We ran rev-vdW-DF2 on the elementary step *RhCl(CO)₂ + *AlH₂ → *Rh(CO)₂ + *AlH₂Cl on the Rh(111) surface (remark: this method puts whole depositions too far uphill; a bond is so stretched that an adsorbate may be little more than its pieces) and found that its ΔE_r (each adsorbed species calculated separately) is -0.85 eV.